First-principles data

When Ta (Im-3m) is measured, the work function is 4.2 eV (approximate value). The (310) surface of Ta [Im-3m] was studied in r2SCAN meta-GGA, where its workfunction equals 3.84 eV.
a (201)-oriented V2MnSi6 surface [C222] was studied in r2SCAN meta-GGA, where its workfunction equals 4.43 eV.
Within r2SCAN meta-GGA, the (130) surface of CaNiIn2 [Cmcm] (no spin) is found to have a workfunction of 3.67 eV.
Within r2SCAN meta-GGA, a (112)-oriented CrNiP surface [Pnma] is found to have a workfunction of 4.61 eV.
Within r2SCAN meta-GGA, a (310)-oriented Zr2Co2Zn surface [P4/mbm] is found to have a workfunction of 3.91 eV.
The (210) surface of WCoB [Pnma] (no spin) was studied in r2SCAN meta-GGA, where its workfunction equals 5.01 eV.
a (001)-oriented Ti5O2 surface [C2/c] was studied in r2SCAN meta-GGA, where its workfunction equals 3.04 eV.
a (130)-oriented HfTi2N4 surface [Cmcm] was studied in r2SCAN+rVV10, where its workfunction equals 4.31 eV.
Within r2SCAN meta-GGA, a (111)-oriented L12 MnZn3 surface [Pm-3m] is found to have a workfunction of 4.47 eV.
Within r2SCAN meta-GGA, a (101)-oriented La5Ge6 surface [Cmmm] is found to have a workfunction of 3.18 eV.
a (110)-oriented MnB4 surface [Im-3m] (no spin) was studied in r2SCAN meta-GGA, where its workfunction equals 4.98 eV.
Within r2SCAN meta-GGA, the (121) surface of EuMnO3 [Pnma] is found to have a workfunction of 5.10 eV.
The (103) surface of Sc3GeSe2 [Immm] was studied in r2SCAN meta-GGA, where its workfunction equals 3.39 eV.
a (001)-oriented Gd2Co2Al surface [Immm] was studied in r2SCAN meta-GGA, where its workfunction equals 2.19 eV.
The (201) surface of Sc4Se3S [Cmmm] was studied in r2SCAN meta-GGA, where its workfunction equals 2.88 eV.
a (112)-oriented ScIr2B2 surface [I4/mmm] was studied in r2SCAN meta-GGA, where its workfunction equals 3.91 eV.
a (20-21)-oriented HfOsGe surface [P-62m] was studied in r2SCAN meta-GGA, where its workfunction equals 4.33 eV.
a (101)-oriented Sc2Pt surface [Pnma] was studied in r2SCAN meta-GGA, where its workfunction equals 3.50 eV.
a (001)-oriented ErCoB surface [Pnma] (no spin) was studied in r2SCAN meta-GGA, where its workfunction equals 2.56 eV.
a (10-1)-oriented MnFe4Ge6 surface [C2] was studied in r2SCAN meta-GGA, where its workfunction equals 4.55 eV.
The (11-26) surface of Fe3CoGa [R-3m] was studied in r2SCAN meta-GGA, where its workfunction equals 4.18 eV.
In the lab, Ni2Si (Pnma) shows a work function of 4.9 eV. a (10-13)-oriented θ-Ni2Si surface (no spin) was studied in r2SCAN meta-GGA, where its workfunction equals 4.79 eV.
Within r2SCAN meta-GGA, a (121)-oriented NbNiAl surface [Imma] is found to have a workfunction of 4.34 eV.
a (20-3)-oriented Y5Al3C4 surface [C2/m] was studied in r2SCAN meta-GGA, where its workfunction equals 3.26 eV.